DFT results

1. PtPdTe4 [P2_1/c]: PET-MAD-S 1.6 (machine-learned potential) (remark: doubtful: it includes the strain energy of another functional's geometry) E_f -0.26 eV per atom
2. cobalt monogermanide (CoGe) [F-43m]: MACE-MPA-0 (machine-learned potential) E_f 0.48 eV per atom
3. ordered Sc0.6Al0.4N [C2/m]: DFT-LDA (remark: doubtful: it includes the strain energy of another functional's geometry) E_f -2.17 eV per atom
4. AlB2N2P [P3m1]: SCAN E_f -0.75 eV per atom
5. Sc2Te3 [R-3m]: DFT-LDA E_f -1.23 eV per atom
6. ordered Ge0.5Sn2.5N4 [Pm]: DFT (PBE) (remark: doubtful: it includes the strain energy of another functional's geometry) E_f 0.32 eV per atom
7. Hf2Au3In3 [Amm2]: r2SCAN meta-GGA (remark: doubtful: it includes the strain energy of another functional's geometry) E_f -0.27 eV per atom
8. ordered Cd0.25Mg0.75O [P-4m2]: DFT (PBE) E_f -2.21 eV per atom
9. Ag3VO4 [C2/c]: DFT (PBE) E_f -1.14 eV per atom
10. PbTaO3 [Pm-3m]: DFT-LDA E_f -2.38 eV per atom
11. FeSbS2Te2 [P-6m2]: PET-OMat-S (machine-learned potential) (remark: doubtful: it relaxed to a cell whose proportions differ from the given one's by over 8%) E_f 0.04 eV per atom
12. Sc5In2N7 [I4/mmm]: DFT-LDA (remark: doubtful: it includes the strain energy of another functional's geometry) E_f -1.66 eV per atom
13. ordered Ga1.5Al0.5Se3 [Cm]: SevenNet-0 (machine-learned potential) (remark: doubtful: it relaxed to a cell whose proportions differ from the given one's by over 8%) E_f -0.59 eV per atom
14. V2NiO3F3 [Pc]: PBE+U E_f -2.50 eV per atom
15. Ge2Ga2Te5 [P-3m1]: PET-OMat-S (machine-learned potential) (remark: doubtful: it includes the strain energy of another functional's geometry) E_f -0.13 eV per atom
16. chromium niobate (CrNbO4) [Cmmm], FM ordering: DFT (PBE) E_f -2.33 eV per atom
17. Cd2ZnO3 [P-6m2]: DFT (PBEsol) E_f -1.08 eV per atom
18. ScV2N2Cl [P-6m2]: AM05 E_f -1.26 eV per atom
19. InBPAs [P3m1]: DFT (PBE) E_f 0.14 eV per atom
20. CoZn [P6/mmm], spins ferromagnetic: WC (remark: doubtful: it includes the strain energy of another functional's geometry) E_f 0.12 eV per atom
21. In5AlP3As3 [P3m1]: DFT (PBEsol) E_f -0.23 eV per atom
22. TiVP [Pnma]: DFT (PBE) E_f -1.09 eV per atom
23. LiLaZrTiO6 [P2/m]: r2SCAN meta-GGA E_f -3.31 eV per atom
24. ordered Hf0.25Zr0.75Se2 [P1]: DFT (PBEsol) E_f -1.26 eV per atom